B4Rh5Sr2 [Cmmm, #65] / DFT-PBEsol / shear modulus G 85 GPa / Young's modulus of elasticity 216 GPa
IrRhSb2TaY [I2_12_12_1, #24] / DFT (r2SCAN) / shear modulus G 67 GPa / Young's modulus of elasticity 175 GPa